First-principles data

PBEsol predicts that CaAgAsS$_{4}$ (space group I$\bar{4}$, No. 82) (remark: doubtful: two programs disagree under PBEsol) has an electron effective mass of 6.63 electron masses.
LDA gives Li$_{2}$NaTaSe$_{2}$S$_{2}$ (space group Fmm2, No. 42) an electron effective mass of 0.92 electron masses.
EAM (force field) predicts that Pt5Ni7 (space group Cm) has a volume of 12.3 Å³ per atom.
r2SCAN predicts that TiMoPbC (space group P63mc) has a volume of 15.6 Å³ per atom.